First-principles data

- interstitial H near the interface of amorphous HfO2 on amorphous In3GaZn2O8, 6.2 Å into the amorphous HfO2 from interface 2, bonded to 1 O at charge +1, bonded to 3 Hf at charge -1: HSE06 (remark: one site in one model; a metastable level; the H stays a proton, with its electrons on the stack's own atoms; a charge may be bound only by the small cell; this method missed its lab check; includes rebonding) E − EV of amorphous In3GaZn2O8 for the vertical -1 → 0 transition 0.28 eV, relaxation energy after the vertical transition from charge -1 to 0 1.58 eV, total mass-weighted displacement, 0/-1 7.9 amu^½ Å